DFT results

1. Ti at the Σ9 (114)[11̄0] symmetric tilt grain boundary in bcc Mo, taking the place of molybdenum atoms, 2.37 solute atoms per square nanometre: r2SCAN closest Ti-Mo approach 2.68 angstrom, Bader charge on the titanium solute 1.31 e, Δδ_n (normal expansion, relative to clean GB) 0.03 angstrom
2. a-InGaZnO₄ (low density, 5.53 g/cc), Ga atom (bonded to 4 O; 2.33 Å from the defect) at interstitial H (charge -1; as a hydroxyl; nearest metals Ga at 2.3 Å, Ga at 2.4 Å, Ga at 3.0 Å, Ga at 3.0 Å and Ga at 3.1 Å): LAK on r²SCAN geometries (remark: such values missed their lab check; a learned potential made the glass; metals trap two of the electrons, and in HSE06 such forms are almost never as stable as charge +1; includes a lasting rearrangement of the glass) ⁷¹Ga C_Q 21.8 MHz
3. W(NtBu)2(NMe2)2 adsorbed on Ru(0001), with a quarter layer of O in hcp hollows (2×2), coverage 0.57 per nm², intact: rev-vdW-DF2 closest bonding distance of adsorbate W to surface Ru 2.67 angstrom
4. InAl₇N₈ (Cm, monoclinic), iron-for-aluminum substitution, ordered compound, not a random alloy, Wyckoff site 2a, 4 × N at d_avg = 1.91 Å: r2SCAN number of unpaired spins in charge state +2 3, number of unpaired spins in charge state +1 4, number of unpaired spins in charge state 0 5, number of unpaired spins in charge state -1 4, on-site magnetic moment of Fe in the +2 charge state, integrated over the PAW sphere 2.77 μ_B, on-site magnetic moment of Fe in the +1 charge state, integrated over the PAW sphere 3.42 μ_B
5. β-silicon nitride, antimony-for-nitrogen substitution, N site type: 3 × Si at mean 1.74 Å, spin polarization 1 μB at q = +3 and 0 μB at q = +2, metastable minimum used for q = +2: HISS (remark: it has rearranged away from the named sites; this method missed its lab check) (3+/2+) CTL above the VBM 0.88 eV, (3+/2+) CTL below the CBM 5.74 eV
6. reaction Me-amd* → CH3CNCH3* + CH3N* on Si-terminated MnP-type RhSi(011) (axes b < a < c), Me-amd: N,N'-dimethylacetamidinate: harmonic transition-state theory on RPBE//rev-vdW-DF2 log10 k_fwd (s⁻¹) at 200 °C -1.6, log10 k_fwd (s⁻¹) at 300 °C 1.0, log10 k_fwd (s⁻¹) at 400 °C 2.7, 300 °C reverse rate constant per site at unit coverages, log10(k/s⁻¹) 9.6
7. reaction SiCl₂(PH₃)(g) → SiCl(PH₃)(g) + Cl(g): CCSD(T)//ωB97X-D3(BJ) (remark: not checked against measurements) energy required to break the bond at T = 0 K 4.11 eV
8. otherwise H-covered Si(110), reaction SiH2(g) → SiH2* (addition to dangling bonds; the Si atom bridges the two sites) at two bonded surface atoms (bare Ge and bare Ge), 1.25 nm² cell: r²SCAN+rVV10 length of the shorter of the two newly formed Si–Ge bonds in the product 2.35 angstrom, longer of the two new Si-Ge bond distances in the product 2.35 angstrom
9. gas-phase dissociative ionization e⁻ + GaH2(NHMe) → GaH2 + NHMe⁺ (rearranged) + 2 e⁻: CCSD(T)//ωB97X-D3(BJ) (remark: not checked against measurements) 0 K thermochemical threshold energy 9.74 eV
10. wurtzite zinc(II) oxide (P6₃mc, hexagonal), zinc-site vacancy complexed with a magnesium-for-zinc substitution, charge +1, spin 3/2, about Cs symmetry, nucleus: O with 3 Zn at 2.01 to 2.02 Å, 3.63 Å from the atom with the most spin: HSE06 ¹⁷O HFC principal value A_ii (lowest in magnitude) 23.3 MHz, principal component of A(¹⁷O) with the second-largest magnitude 23.4 MHz, ¹⁷O principal hyperfine coupling constant (largest in magnitude) -100 MHz, core contribution to the ¹⁷O Fermi contact term 35.5 MHz
11. the gas-phase dissociative electron attachment e⁻ + AlMe(OSiH3) → AlMe + SiH3O⁻: r²SCAN-D4//ωB97X-D3(BJ) (remark: not checked against measurements) 0 K thermochemical threshold energy 1.31 eV
12. H interstitial near the amorphous SiO₂/amorphous InGaZnO₄ interface, host a-InGaZnO₄, depth from interface 1: 3.5 Å, bonded neighbors: 1 O at q = +1, 1 Ga at q = -1, Fermi level: VBM of a-InGaZnO₄, reservoir: H₂ molecules: HISS (remark: one site in one model; not checked against measurements) defect formation energy in charge state +1 -3.86 eV